First-principles data

1. tetragonal Hf2KLaO6 in I-42m, No. 121, -1.5% uniaxial strain along [001]: PBE volume 13.7 Å³/atom
2. trigonal AuInSeTe in P3m1, No. 156, at 2 GPa: PET-OMat-S (machine-learned potential) volume 30.2 Å³/atom